Calculated properties

rutile GeO2 [P42/mnm], Si on Ge's site next to a vacancy of O, charge +1, spin 1/2, about C2v symmetry, nucleus: O with 3 Ge at 1.88 to 1.90 Å, 1.88 Å from the atom with the most spin, mean of 2 alike by hybrid DFT (HSE06) (remark: this charge is never the stable one) -> principal ¹⁷O hyperfine value (smallest in size) -21.1 MHz, principal ¹⁷O hyperfine value (middle in size) -21.1 MHz, principal ¹⁷O hyperfine value (largest in size) -33.2 MHz, core-polarization part of the isotropic ¹⁷O hyperfine coupling 2.78 MHz
ferroelectric orthorhombic HfO2, Ti_Hf-V_O complex, charge +1, spin 1/2, on the O site with 4 Hf at a mean 2.18 Å, about C1 symmetry, nucleus: O with 2 Hf at 2.03 to 2.09 Å and 1 Ti at 2.04 Å, 2.04 Å from the atom with the most spin by hybrid DFT (HSE06) (remark: the electron may be partly the host's own) -> principal ¹⁷O hyperfine value (smallest in size) -2.33 MHz, principal ¹⁷O hyperfine value (middle in size) 4.28 MHz, principal ¹⁷O hyperfine value (largest in size) 4.77 MHz, core-polarization part of the isotropic ¹⁷O hyperfine coupling 0.36 MHz
ZnO, Ag_Zn-S_O complex, charge 0, spin 1/2, about C3v symmetry, nucleus: O with 4 Zn at 2.01 to 2.02 Å, 2.67 Å from the atom with the most spin by hybrid DFT (HSE06) -> principal ¹⁷O hyperfine value (smallest in size) -17.2 MHz, principal ¹⁷O hyperfine value (middle in size) -17.2 MHz, principal ¹⁷O hyperfine value (largest in size) -31.8 MHz, core-polarization part of the isotropic ¹⁷O hyperfine coupling 3.76 MHz
rutile SnO2 [P42/mnm], Sc on Sn's site, charge 0, spin 1/2, about Cs symmetry, nucleus: O with 2 Sn at 2.16 to 2.18 Å and 1 Sc at 2.26 Å, with the most spin by hybrid DFT (HSE06) -> principal ¹⁷O hyperfine value (smallest in size) 77.6 MHz, principal ¹⁷O hyperfine value (middle in size) 80.2 MHz, principal ¹⁷O hyperfine value (largest in size) -309 MHz, core-polarization part of the isotropic ¹⁷O hyperfine coupling 111 MHz
A-La2O3, Zn_La, charge 0, spin 1/2, about Cs symmetry, nucleus: O with 4 La at 2.38 to 2.46 Å, 2.97 Å from the atom with the most spin, mean of 2 alike by hybrid DFT (HSE06) (remark: a lower, rearranged state exists) -> principal ¹⁷O hyperfine value (smallest in size) 1.26 MHz, principal ¹⁷O hyperfine value (middle in size) 1.36 MHz, principal ¹⁷O hyperfine value (largest in size) -9.63 MHz, core-polarization part of the isotropic ¹⁷O hyperfine coupling 2.93 MHz
β-Ga2O3, Fe_Ga-Mg_Ga complex, charge -1, spin 5/2, on the Ga site with 6 O at a mean 2.00 Å and the Ga site with 6 O at a mean 2.00 Å, about C1 symmetry, nucleus: O with 1 Ga at 1.81 Å, 1 Fe at 1.89 Å and 1 Mg at 2.04 Å, 1.89 Å from the atom with the most spin by hybrid DFT (HSE06) -> principal ¹⁷O hyperfine value (smallest in size) -10.5 MHz, principal ¹⁷O hyperfine value (middle in size) -13.8 MHz, principal ¹⁷O hyperfine value (largest in size) -19.1 MHz, core-polarization part of the isotropic ¹⁷O hyperfine coupling 4.94 MHz
MgO [Fm-3m], F on O's site next to Sc on Mg's site, charge 0, spin 1, about Cs symmetry, nucleus: O with 6 Mg at 2.06 to 2.14 Å, 3.62 Å from the atom with the most spin by hybrid DFT (HSE06) (remark: the ground state is unsure) -> principal ¹⁷O hyperfine value (smallest in size) -47.2 MHz, principal ¹⁷O hyperfine value (middle in size) -47.4 MHz, principal ¹⁷O hyperfine value (largest in size) -56.3 MHz, core-polarization part of the isotropic ¹⁷O hyperfine coupling 1.39 MHz
4H-SiC [P6_3mc], Mg_Si-O_i complex, 4H polytype, charge -1, spin 1/2, on the quasi-cubic site of Si, about Cs symmetry, nucleus: O with 1 C at 1.35 Å, 1 Si at 1.63 Å and 1 Mg at 1.94 Å, part of the defect, 1.35 Å from the atom with the most spin by hybrid DFT (HSE06) -> principal ¹⁷O hyperfine value (smallest in size) -7.32 MHz, principal ¹⁷O hyperfine value (middle in size) -8.73 MHz, principal ¹⁷O hyperfine value (largest in size) -58.2 MHz, core-polarization part of the isotropic ¹⁷O hyperfine coupling 11.8 MHz
HfSiO4 [I41/amd], Sb on Hf's site, charge -2, spin 1/2, about D2d symmetry, nucleus: O with 1 Si at 1.61 Å and 1 Hf at 2.03 Å, 2.64 Å from the atom with the most spin, mean of 4 alike by hybrid DFT (HSE06) (remark: this charge is never the stable one) -> principal ¹⁷O hyperfine value (smallest in size) -84.2 MHz, principal ¹⁷O hyperfine value (middle in size) -84.3 MHz, principal ¹⁷O hyperfine value (largest in size) -110 MHz, core-polarization part of the isotropic ¹⁷O hyperfine coupling 5.37 MHz
corundum (Al2O3), Zn_Al-H_i complex, charge -1, spin 1/2, about C3 symmetry, nucleus: O with 3 Al at 1.81 to 1.91 Å and 1 Zn at 1.99 Å, 2.11 Å from the atom with the most spin, mean of 3 alike by hybrid DFT (HSE06) (remark: this charge is never the stable one) -> principal ¹⁷O hyperfine value (smallest in size) -31.0 MHz, principal ¹⁷O hyperfine value (middle in size) -31.2 MHz, principal ¹⁷O hyperfine value (largest in size) -62.2 MHz, core-polarization part of the isotropic ¹⁷O hyperfine coupling 7.89 MHz
HfZrO4 [Pc], Mg_Hf-Ta_Hf complex, polar orthorhombic phase, Hf and Zr in alternate (001) planes, charge -2, spin 1/2, about C1 symmetry, nucleus: O with 1 Ta at 2.12 Å, 2 Zr at 2.15 to 2.23 Å and 1 Hf at 2.25 Å, 2.12 Å from the atom with the most spin by hybrid DFT (HSE06) -> principal ¹⁷O hyperfine value (smallest in size) 4.29 MHz, principal ¹⁷O hyperfine value (middle in size) 5.26 MHz, principal ¹⁷O hyperfine value (largest in size) -5.72 MHz, core-polarization part of the isotropic ¹⁷O hyperfine coupling 1.31 MHz
monoclinic InGaZnO4 [P2/m], N_O-V_In complex, Ga and Zn ordered in rows, charge -1, spin 1/2, on the In site with 6 O at a mean 2.19 Å and the O site with 1 Ga and 3 In at a mean 2.15 Å, about C1 symmetry, nucleus: O with 1 N at 1.35 Å, 1 Zn at 2.10 Å and 1 In at 2.31 Å, part of the defect, 1.35 Å from the atom with the most spin by hybrid DFT (HSE06) (remark: this charge is never the stable one) -> principal ¹⁷O hyperfine value (smallest in size) 10.8 MHz, principal ¹⁷O hyperfine value (middle in size) 14.2 MHz, principal ¹⁷O hyperfine value (largest in size) -124 MHz, core-polarization part of the isotropic ¹⁷O hyperfine coupling 37.2 MHz
baddeleyite (ZrO2), Nb_Zr, charge -1, spin 1, about C1 symmetry, nucleus: O with 2 Zr at 2.01 to 2.09 Å and 1 Nb at 2.13 Å, 2.13 Å from the atom with the most spin by hybrid DFT (HSE06) -> principal ¹⁷O hyperfine value (smallest in size) 0.60 MHz, principal ¹⁷O hyperfine value (middle in size) 3.31 MHz, principal ¹⁷O hyperfine value (largest in size) 6.04 MHz, core-polarization part of the isotropic ¹⁷O hyperfine coupling 0.92 MHz
anatase (TiO2), Mg_Ti-H_i complex, charge 0, spin 1/2, about Cs symmetry, nucleus: O with 2 Ti at 2.06 Å and 1 Mg at 2.18 Å, with the most spin by hybrid DFT (HSE06) (remark: this charge is never the stable one) -> principal ¹⁷O hyperfine value (smallest in size) 80.7 MHz, principal ¹⁷O hyperfine value (middle in size) 82.6 MHz, principal ¹⁷O hyperfine value (largest in size) -310 MHz, core-polarization part of the isotropic ¹⁷O hyperfine coupling 112 MHz
α-quartz SiO2, Hf_Si-Hf_Si complex, charge +1, spin 1/2, about C1 symmetry, nucleus: O with 1 Si at 1.62 Å and 1 Hf at 1.93 Å, 2.47 Å from the atom with the most spin by hybrid DFT (HSE06) -> principal ¹⁷O hyperfine value (smallest in size) -7.63 MHz, principal ¹⁷O hyperfine value (middle in size) -8.13 MHz, principal ¹⁷O hyperfine value (largest in size) -45.8 MHz, core-polarization part of the isotropic ¹⁷O hyperfine coupling 10.3 MHz
cubic Y2O3 [Ia-3], Zr on Y's site next to Zr on Y's site, charge -1, spin 1/2, on the Y site with 6 O at a mean 2.28 Å and the Y site with 6 O at a mean 2.28 Å, about C1 symmetry, nucleus: O with 4 Y at 2.24 to 2.34 Å, 4.05 Å from the atom with the most spin by hybrid DFT (HSE06) -> principal ¹⁷O hyperfine value (smallest in size) -7.51 MHz, principal ¹⁷O hyperfine value (middle in size) -7.63 MHz, principal ¹⁷O hyperfine value (largest in size) -14.3 MHz, core-polarization part of the isotropic ¹⁷O hyperfine coupling 1.49 MHz
tetragonal SrTiO3 [I4/mcm], Co on Ti's site, charge -2, spin 3/2, about Ci symmetry, nucleus: O with 1 Ti at 1.81 Å, 1 Co at 2.05 Å and 4 Sr at 2.70 to 2.79 Å, 2.05 Å from the atom with the most spin, mean of 6 alike by hybrid DFT (HSE06) (remark: some of the distortion may be the host's own) -> principal ¹⁷O hyperfine value (smallest in size) -13.3 MHz, principal ¹⁷O hyperfine value (middle in size) -14.2 MHz, principal ¹⁷O hyperfine value (largest in size) -20.1 MHz, core-polarization part of the isotropic ¹⁷O hyperfine coupling 1.44 MHz